Simulation summary

Task: estimate the RPBE ΔSCF on r2SCAN+rVV10 geometries result for a surface Pt atom (bonded to H and 9 Pt, and to C of the adsorbate; 0.2 Å above the adsorbate-free surface's top heavy atom) beside reacted dicobalt hexacarbonyl tert-butylacetylene (split into C12H9Co2O6 (on Pt) and H (on Pt)) on clean Pt(111) (coverage 0.94 per nm²) (remark: its lab check passed, but had no case like this; other products may be lower).
Answer: core-level Pt 4f7/2 binding energy (from the Fermi level, calibrated to one measured line) 71.30 eV and core-level Pt 4f7/2 binding-energy shift (relative to the substrate's own line) 0.24 eV